DFT results

Task: estimate the r²SCAN result for Ba2AsBr (#166).
Answer: total magnetic moment per atom 0.00 Bohr magnetons per atom

Task: estimate the HSEsol result for BeB2C2 (Pmmn).
Answer: total magnetic moment per atom 0.00 Bohr magnetons per atom

Q: What does r²SCAN give for hexagonal PaPt$_2$Al (P6$_3$/mmc)?
A: The total magnetic moment per atom is 0.00 Bohr magnetons per atom.

Task: estimate the r²SCAN result for Bi2In3O8 (C2/m) (remark: the magnetic order is undecided).
Answer: total magnetic moment per atom 0.05 Bohr magnetons per atom

Q: What does r²SCAN give for MgSbO2Cl (P21/m)?
A: The total magnetic moment per atom is 0.00 Bohr magnetons per atom.

Q: What does r²SCAN+rVV10 give for monoclinic Pb$_{27}$CuSn$_8$Te$_{36}$ (Pm)?
A: The total magnetic moment per atom is 0.00 Bohr magnetons per atom.

Task: estimate the r²SCAN result for monoclinic Mg$_3$Pd$_7$As$_4$ (C2/m).
Answer: total magnetic moment per atom 0.00 Bohr magnetons per atom

Q: What does PBEsol give for tetragonal Ba$_{16}$Hf$_7$RuO$_{32}$ (P4/mmm) (remark: the magnetic order is undecided)?
A: The total magnetic moment per atom is 0.04 Bohr magnetons per atom.

Q: What does r²SCAN+D4 give for Mo7SiS16 (Cm)?
A: The total magnetic moment per atom is 0.00 Bohr magnetons per atom.

Q: What does HSE06 give for orthorhombic Sr$_2$Ca$_2$NF$_5$ (Immm)?
A: The total magnetic moment per atom is 0.00 Bohr magnetons per atom.

Task: estimate the r²SCAN result for orthorhombic Zn$_2$GeAs$_4$ (Pnma).
Answer: total magnetic moment per atom 0.00 Bohr magnetons per atom

Q: What does r²SCANh give for triclinic Pb$_{24}$ZrTi$_7$O$_{40}$ (P1)?
A: The total magnetic moment per atom is 0.00 Bohr magnetons per atom.

Q: What does B3LYP give for LuIn7Ga24O48 (Cm)?
A: The total magnetic moment per atom is 0.00 Bohr magnetons per atom.

Task: estimate the r²SCAN+U result for rhombohedral Ni$_2$Mn$_3$O$_8$ (R$\bar{3}$m).
Answer: total magnetic moment per atom 0.69 Bohr magnetons per atom

Task: estimate the r²SCAN result for orthorhombic Sr$_3$Sn$_2$O$_7$ (Cmcm).
Answer: total magnetic moment per atom 0.00 Bohr magnetons per atom

Q: What does r²SCAN give for tetragonal Sc$_4$CoRu$_3$ (I4/mmm)?
A: The total magnetic moment per atom is 0.00 Bohr magnetons per atom.